α-quartz silica (space group P3₂21), N_O–Fᵢ complex, charge 0, atom: F with 1 N at 1.45 Å, part of the defect; HSE06 ΔSCF on r2SCAN geometries (remark: such values missed their lab check, which had only other elements); core-level F 1s binding-energy shift (relative to F on O's site at charge +1) -3.86 eV
clean monoclinic HfO₂(1̄11) slab, F atom (bonded to Hf of the surface; F-surface Hf 2.03 Å) of reacted NF3 (split into NO (with O from the slab, with no bond to the surface) and 3 × F (on Hf)), coverage 0.76 × 10¹⁴ cm⁻²; PBEsol ΔSCF on r2SCAN+rVV10 geometries (remark: not checked against measurements; other products may be lower); core-level F 1s binding-energy shift (relative to F bonded to N in gaseous NF3) -5.53 eV